Relaxed structures from a DFT study of an O vacancy near the interface of orthorhombic HfO2(100) on amorphous Al2O3

They can include metastable forms and reference structures, such as a clean host or a free molecule. Learned potentials proposed many of the starting structures, and made any amorphous part.

A periodic cell (Al108Hf100O361, charge +1, net moment 1 μB), relaxed in HSE06:
569
Lattice="11.312 11.2991 0 -11.2096 11.2991 0 0 0 24.4026" pbc="T T T"
O -4.119 15.246 0.032
O 7.137 15.243 0.035
O -7.655 8.147 0.11
O 3.6 8.16 0.131
O -3.783 8.668 0.112
O 7.48 8.675 0.122
O -6.78 10.737 0.089
O 4.486 10.739 0.111
O -5.03 12.889 0.083
O 6.227 12.889 0.093
O 1.378 3.399 0.157
O -2.674 6.088 0.156
O 1.426 14.698 0.157
O -6.53 15.773 0.236
O 4.724 15.768 0.236
O -2.626 17.396 0.16
O -1.218 10.043 0.369
O 10.043 10.048 0.375
O -0.17 6.452 0.524
O -9.451 10.953 0.53
O 1.815 10.954 0.549
O -2.247 13.484 0.502
O 9.019 13.482 0.511
O -0.127 17.752 0.536
Hf -4.871 11.058 0.921
Hf 6.399 11.065 0.941
Hf 4.178 17.661 1.05
Hf -2.43 4.231 1.131
Hf 4.134 6.364 1.052
Hf -9.308 12.954 1.114
Hf 1.95 12.962 1.115
Hf -2.378 15.54 1.13
Hf -0.205 8.315 1.209
Hf -0.155 19.625 1.21
Hf 1.07 5.06 1.408
Hf 1.112 16.359 1.414
Hf -3.745 7.18 1.485
Hf -8.022 9.692 1.453
Hf 3.242 9.7 1.477
Hf -1.387 11.92 1.517
Hf 9.897 11.918 1.548
Hf -5.685 14.325 1.454
Hf 5.573 14.327 1.462
Hf -3.688 18.493 1.5
O -7.445 13.104 1.816
O 3.806 13.092 1.841
O -3.127 10.899 1.959
O 8.144 10.906 1.975
O -0.662 4.05 2.089
O 1.521 8.594 2.101
O -0.609 15.31 2.084
O 1.585 19.852 2.069
O -5.362 6.14 2.221
O 5.907 6.149 2.224
O -1.847 7.898 2.391
O -1.785 19.204 2.413
O 0.434 1.151 2.485
O 2.8 5.632 2.515
O -6.177 10.175 2.453
O 5.076 10.19 2.492
O 0.465 12.431 2.455
O -3.903 14.695 2.546
O 7.345 14.704 2.549
O 2.849 16.916 2.518
O -7.409 7.959 2.716
O 3.852 7.968 2.73
O -5.16 12.504 2.68
O 6.097 12.508 2.684
O 1.63 3.387 2.762
O -2.924 5.645 2.778
O -0.737 10.207 2.816
O 1.679 14.665 2.772
O -2.866 16.944 2.776
O -0.659 21.532 2.84
O 0.401 6.396 3.113
O -4.183 8.498 3.104
O 7.084 8.511 3.116
O -8.601 10.879 3.133
O 0.451 17.652 3.124
O 2.65 10.882 3.198
O -1.816 13.023 3.231
O 9.431 13.058 3.224
O -6.319 15.222 3.223
O 4.93 15.213 3.236
Hf -2.52 9.604 3.666
Hf 8.78 9.624 3.682
Hf -6.87 11.928 3.699
Hf 4.384 11.948 3.721
Hf -0.146 2.883 3.762
Hf -4.682 5.107 3.844
Hf 2.124 7.396 3.778
Hf -0.099 14.164 3.763
Hf -4.623 16.399 3.841
Hf 2.162 18.698 3.77
Hf 0.756 10.819 4.001
Hf 3.071 4.058 4.095
Hf -1.409 6.337 4.059
Hf -5.957 8.612 4.08
Hf 5.315 8.619 4.092
Hf -10.446 10.855 4.093
Hf -3.67 13.122 4.06
Hf 7.587 13.129 4.064
Hf 3.115 15.372 4.103
Hf -1.36 17.642 4.066
O -3.554 11.059 4.626
O 7.689 11.057 4.63
O -8.031 13.301 4.624
O -1.277 4.319 4.673
O -5.828 6.573 4.697
O 5.454 6.576 4.692
O 1.037 8.875 4.697
O 3.209 13.298 4.663
O -1.23 15.608 4.658
O 1.004 20.117 4.65
O 0.161 1.292 5.117
O 2.423 5.803 5.107
O -2.057 8.086 5.061
O -6.576 10.361 5.104
O 0.37 12.524 5.107
O 2.467 17.119 5.118
O -2.03 19.386 5.078
O 4.61 10.37 5.158
O -4.273 14.818 5.172
O 6.967 14.83 5.173
O -5.412 12.589 5.345
O 5.833 12.591 5.343
O 1.317 3.536 5.382
O -3.189 5.811 5.356
O -7.711 8.093 5.357
O 3.567 8.063 5.37
O -0.902 10.341 5.394
O 10.332 10.34 5.406
O 1.344 14.865 5.383
O -3.136 17.106 5.357
O -0.154 6.573 5.799
O -4.66 8.824 5.795
O 6.573 8.834 5.816
O -9.18 11.05 5.837
O -2.345 13.325 5.803
O 8.851 13.324 5.826
O -6.874 15.573 5.833
O 4.357 15.576 5.849
O -0.139 17.861 5.815
Hf -2.545 4.07 6.393
Hf 4.231 6.308 6.378
Hf -0.286 8.606 6.381
Hf -4.774 10.853 6.369
Hf 6.497 10.867 6.378
Hf -9.258 13.082 6.384
Hf 1.999 13.186 6.422
Hf -2.484 15.37 6.386
Hf 4.264 17.64 6.39
Hf -0.245 19.91 6.378
Hf 0.968 5.124 6.707
Hf -3.522 7.39 6.7
Hf -8.01 9.657 6.73
Hf -1.262 11.896 6.715
Hf 10 11.918 6.711
Hf -5.723 14.149 6.733
Hf 5.531 14.162 6.73
Hf 1.008 16.454 6.717
Hf -3.468 18.693 6.701
Hf 3.32 9.593 6.771
O -5.203 6.232 7.247
O 6.063 6.23 7.247
O -0.72 3.972 7.296
O 1.542 8.578 7.298
O -2.966 10.777 7.296
O 8.288 10.777 7.303
O -7.435 12.999 7.292
O 3.828 12.992 7.284
O -0.661 15.265 7.295
O 1.58 19.842 7.289
O 0.473 1.121 7.719
O 2.738 5.657 7.688
O -1.753 7.927 7.736
O 0.541 12.397 7.685
O -3.948 14.694 7.743
O 7.3 14.703 7.749
O 2.786 16.95 7.701
O -1.701 19.228 7.746
O -6.212 10.166 7.775
O 5.072 10.152 7.806
O 1.621 3.38 8.025
O -2.835 5.648 7.96
O -7.365 7.919 7.971
O 3.9 7.93 7.97
O -0.64 10.156 8
O -5.075 12.437 8.006
O 6.18 12.442 8.005
O 1.678 14.67 8.017
O -2.779 16.947 7.957
O -0.587 21.464 7.999
O 0.399 6.27 8.438
O -4.095 8.478 8.445
O 2.696 10.781 8.413
O 7.175 8.467 8.454
O -8.558 10.754 8.494
O -1.815 13.043 8.472
O 9.436 13.055 8.476
O -6.303 15.26 8.473
O 4.953 15.258 8.478
O 0.448 17.561 8.452
Hf -0.18 2.85 9.021
Hf -4.648 5.132 8.989
Hf 2.123 7.345 8.988
Hf -6.826 11.868 9.024
Hf 4.44 11.876 9.023
Hf -0.141 14.152 9.024
Hf -4.591 16.427 8.986
Hf 2.178 18.659 8.986
Hf -2.43 9.668 9.053
Hf 8.838 9.675 9.053
Hf -1.406 6.358 9.335
Hf -10.424 10.769 9.288
Hf 0.845 10.759 9.275
Hf -1.359 17.665 9.339
Hf 3.106 3.984 9.351
Hf -5.883 8.537 9.385
Hf 5.399 8.535 9.407
Hf -3.623 13.131 9.404
Hf 7.637 13.135 9.408
Hf 3.16 15.3 9.36
O -5.906 6.497 9.813
O 5.36 6.494 9.81
O 0.952 8.761 9.906
O -8.015 13.249 9.92
O 3.245 13.254 9.909
O 0.992 20.062 9.908
O -1.223 4.337 9.983
O -3.561 11.109 9.958
O 7.692 11.11 9.957
O -1.176 15.633 9.977
O 2.45 5.715 10.217
O 2.493 17.023 10.225
O 0.2 1.196 10.28
O 0.266 12.49 10.252
O -4.215 14.872 10.328
O 7.038 14.875 10.335
O -1.988 8.088 10.389
O -1.943 19.391 10.397
O -3.225 5.857 10.514
O -6.527 10.301 10.482
O 4.728 10.303 10.481
O -3.172 17.155 10.515
O -7.742 8.035 10.629
O 3.522 8.028 10.628
O -0.976 10.386 10.594
O 10.278 10.388 10.598
O 1.312 3.465 10.693
O -5.483 12.631 10.681
O 5.771 12.633 10.681
O 1.359 14.766 10.684
O -4.516 8.852 10.993
O 6.741 8.854 11.004
O 2.112 10.883 11.143
O -2.35 13.317 11.144
O -0.182 6.585 11.167
O -9.161 10.885 11.174
O 8.899 13.318 11.151
O -6.866 15.522 11.207
O 4.387 15.527 11.205
O -0.142 17.883 11.174
Hf -9.338 12.859 11.496
Hf 1.923 12.857 11.482
Hf -2.667 4.14 11.627
Hf 4.09 6.256 11.601
Hf -0.241 8.71 11.623
Hf -2.614 15.437 11.626
Hf 4.137 17.564 11.603
Hf -0.192 20.011 11.627
Hf -4.768 10.812 11.676
Hf 6.493 10.819 11.68
Hf 0.798 5.027 11.883
Hf -3.415 7.383 11.939
Hf 0.851 16.33 11.88
Hf -3.36 18.68 11.945
Hf -7.881 9.51 12.091
Hf 3.382 9.507 12.088
Hf -1.242 11.901 12.149
Hf 10.023 11.908 12.151
Hf -5.89 14.024 12.193
Hf 5.371 14.031 12.192
O -5.376 6.791 12.325
O 5.886 6.789 12.325
O -0.857 4.089 12.636
O -0.805 15.388 12.631
O 2.364 5.896 12.704
O -2.864 10.629 12.672
O 8.394 10.633 12.673
O -7.807 13.259 12.729
O 3.45 13.261 12.718
O 2.414 17.196 12.709
O 1.498 8.5 12.756
O 1.546 19.799 12.761
O 0.4 1.625 12.903
O 0.45 12.924 12.887
O -4.115 14.674 12.936
O 7.142 14.679 12.939
O -2.959 5.681 13.069
O -1.614 8.055 13.093
O -0.192 10.306 13.077
O -2.908 16.978 13.07
O -1.564 19.355 13.098
O -0.147 21.606 13.082
O -6.065 9.775 13.15
O 5.194 9.779 13.15
O -5.113 12.219 13.176
O 6.145 12.225 13.178
O -7.456 7.686 13.391
O 3.807 7.686 13.389
O -3.895 8.211 13.815
O 7.365 8.214 13.815
O -1.864 1.94 13.89
Al -0.331 2.954 13.926
O 1.366 3.857 13.874
Al -5.653 7.759 13.869
Al 5.608 7.757 13.869
O -8.404 10.406 13.873
O 2.856 10.409 13.866
O -1.811 13.235 13.887
Al -0.278 14.251 13.919
O 1.416 15.154 13.87
Al 2.107 7.133 14.015
Al 2.155 18.433 14.018
Al -2.617 9.471 14.052
Al 8.644 9.475 14.052
O -6.8 15.07 14.106
O 4.458 15.067 14.103
Al 2.884 2.88 14.156
Al 1.19 9.88 14.167
Al 2.932 14.175 14.15
Al 1.239 21.18 14.169
Al -3.312 14.01 14.337
Al 7.946 14.012 14.338
O 0.32 6.34 14.423
O 0.369 17.639 14.426
Al -3.6 5.721 14.713
Al -1.113 7.327 14.703
Al -3.547 17.018 14.715
Al -1.061 18.63 14.709
O -5.351 6.054 14.774
O 5.912 6.055 14.775
Al -4.838 11.633 14.805
Al 6.423 11.635 14.805
Al -7.066 9.916 14.981
Al 4.194 9.919 14.978
Al 4.463 5.139 15.177
O -3.508 10.516 15.233
O 7.753 10.519 15.234
Al 4.513 16.435 15.174
O 2.753 5.792 15.325
O 1.58 8.393 15.258
O 2.803 17.088 15.326
O 1.627 19.693 15.262
O -3.195 4.124 15.392
Al 0.973 4.94 15.375
O -1.259 9.021 15.364
O -3.141 15.421 15.392
Al 1.022 16.237 15.373
O -1.21 20.323 15.37
O -6.019 8.492 15.46
O 5.24 8.493 15.459
O -4.248 13.112 15.471
O 7.011 13.114 15.473
O -8.877 13.406 15.532
O 2.38 13.399 15.524
O -0.489 3.847 15.562
O -10.493 10.946 15.607
O 0.767 10.943 15.605
O -0.438 15.142 15.559
O -2.361 6.573 15.706
O -2.311 17.873 15.707
O -6.216 11.287 15.776
O 5.045 11.288 15.776
O -8.043 9.915 16.498
O 3.216 9.918 16.496
Al -9.553 12.201 16.487
Al 1.706 12.198 16.487
Al -1.92 3.978 16.632
Al -0.291 9.93 16.559
Al -1.866 15.273 16.633
Al -0.239 21.232 16.561
O 4.426 4.863 16.929
Al 2.202 8.612 16.918
Al -3.088 10.268 16.929
Al 8.174 10.27 16.93
O 4.477 16.158 16.927
Al 2.252 19.911 16.921
Al -5.171 8.113 16.966
Al 6.089 8.115 16.966
O 1.159 5.22 17.196
Al -3.915 13.287 17.164
Al 7.345 13.286 17.166
O 1.207 16.517 17.194
O -2.219 2.321 17.252
O -3.437 8.595 17.292
O 7.823 8.597 17.293
O -2.167 13.618 17.254
O -4.639 6.433 17.402
O -1.489 10.859 17.421
O 9.772 10.863 17.424
O -4.587 17.734 17.403
Al 2.911 5.644 17.454
Al -6.932 10.966 17.464
Al 4.328 10.966 17.464
Al 2.961 16.941 17.45
Al -2.736 6.858 17.636
Al -2.684 18.158 17.635
O 0.471 1.387 17.729
O 3.086 7.363 17.743
O -3.946 11.598 17.732
O 7.315 11.597 17.737
O 0.52 12.68 17.729
O 3.137 18.66 17.741
O 0.716 9.143 17.783
O -8.421 11.951 17.836
O 2.84 11.954 17.835
O 0.768 20.445 17.786
O -5.937 9.387 17.892
O 5.322 9.387 17.892
O -4.792 14.505 17.906
O 6.466 14.503 17.907
Al -5.296 16.143 17.892
Al 5.963 16.141 17.891
O -2.306 5.062 17.966
O -2.251 16.363 17.965
Al -1.191 1.201 18.181
O -0.977 7.138 18.233
Al -1.142 12.494 18.187
O -0.927 18.441 18.231
Al 0.21 5.839 18.57
Al 0.259 17.14 18.567
O -6.178 11.573 18.997
O 5.079 11.565 19.003
Al -9.572 12.393 19.149
Al 1.689 12.393 19.149
O 3.091 5.338 19.276
Al 0.041 8.32 19.28
O 3.142 16.636 19.272
Al 0.09 19.619 19.281
Al -4.342 11.405 19.446
O 1.207 6.986 19.466
Al 6.918 11.401 19.452
O 1.257 18.285 19.463
Al -6.287 9.214 19.579
Al 4.971 9.219 19.581
O -1.126 2.101 19.749
O 1.656 2.845 19.723
O -3.317 6.789 19.705
Al 3.044 7.234 19.732
O -1.071 13.406 19.749
O 1.708 14.146 19.72
O -5.389 16.24 19.654
O 5.871 16.237 19.653
O -3.266 18.092 19.707
Al 3.094 18.528 19.729
O -0.461 4.726 19.757
O -6.297 7.473 19.845
O 4.962 7.477 19.849
O -8.062 9.184 19.813
O 3.197 9.186 19.816
O -0.409 16.032 19.76
Al -2.266 5.128 19.936
Al -2.215 16.432 19.938
O -10.737 11.152 19.954
O 0.525 11.152 19.954
O -2.486 11.473 20.011
O 8.766 11.467 20.026
O -1.475 8.875 20.121
O -1.425 20.175 20.125
Al 3.03 3.879 20.219
Al 3.082 15.178 20.218
O -3.186 3.691 20.301
Al -4.99 6.452 20.325
Al 6.27 6.455 20.327
O -4.862 9.975 20.338
O 6.394 9.974 20.346
O -6.789 14.13 20.295
O 4.471 14.128 20.297
O -3.133 14.994 20.3
Al 0.066 3.191 20.388
Al -6.784 12.381 20.425
Al 4.477 12.379 20.432
O -4.449 12.924 20.352
O 6.807 12.921 20.355
Al 0.12 14.496 20.386
Al -4.975 14.676 20.433
Al 6.284 14.673 20.434
O -8.467 11.861 20.5
O 2.792 11.863 20.503
Al -1.054 10.559 20.643
Al 10.206 10.56 20.646
Al -2.66 13.27 20.619
Al 8.598 13.265 20.624
Al -9.219 10.216 20.727
Al 2.043 10.219 20.733
O 0.816 8.919 20.96
O 0.866 20.217 20.958
Al -2.397 7.674 21.122
Al -2.349 18.978 21.127
O -1.985 5.976 21.552
O -1.936 17.28 21.556
O 3.02 7.162 21.796
O 3.069 18.454 21.788
O 2.501 4.284 21.916
O -6.228 11.607 21.95
O 2.554 15.583 21.916
O -3.55 8.691 22.028
O 7.71 8.699 22.036
O 5.032 11.609 21.96
O 0.198 2.749 22.097
O -4.878 6.244 22.062
Al -4.96 10.262 22.085
Al 6.301 10.265 22.094
O 0.255 14.054 22.096
O -4.825 17.551 22.064
O -5.038 14.824 22.253
O 6.221 14.817 22.255
O 0.463 6.33 22.433
Al 0.273 8.086 22.392
O -8.502 10.073 22.405
O 2.758 10.079 22.415
O -1.006 10.537 22.394
O 10.257 10.543 22.398
O -2.524 13.364 22.391
O 8.734 13.361 22.396
O 0.511 17.633 22.438
Al 0.321 19.388 22.392
O -5.992 8.871 22.538
Al 2.123 5.887 22.63
O 5.266 8.877 22.554
Al 2.171 17.186 22.632
Al -7.691 8.528 22.785
Al 3.567 8.533 22.801
Al 1.772 2.975 22.89
O -1.435 7.964 22.891
Al 1.827 14.275 22.892
O -1.386 19.268 22.895
Al -4.706 7.76 23.095
Al 6.556 7.766 23.102
Al -7.582 11.447 23.089
Al 3.684 11.446 23.107
Al -1.245 5.986 23.274
Al -3.99 13.794 23.337
Al 7.267 13.789 23.342
Al -1.196 17.293 23.278
Al -1.126 2.466 23.405
Al -2.451 9.551 23.383
Al 8.81 9.56 23.39
O -3.864 10.839 23.381
O 7.395 10.845 23.392
O -8.494 12.903 23.394
O 2.771 12.905 23.406
Al -1.07 13.771 23.397
Al -5.188 16.275 23.384
Al 6.069 16.268 23.384
O -1.259 4.216 23.771
O 0.817 8.905 23.822
Al 0.26 10.645 23.789
O -1.209 15.52 23.771
O 0.865 20.206 23.821
Al 0.311 21.949 23.792
O -0.146 1.104 24.214
O -0.098 12.399 24.198
O -5.374 6.663 24.316
O 5.886 6.67 24.318
O 2.426 5.822 24.356
O 2.468 17.116 24.359
